{"formula": "hafnium oxide", "sg": "Pca2₁", "case": "yttrium-on-hafnium substitution adjacent to a silicon-on-hafnium substitution", "xc": "HSE06", "net spin moment (charge 0) [μB]": 1, "net spin moment (charge -1) [μB]": 0, "net spin moment (charge -3) [μB]": 0}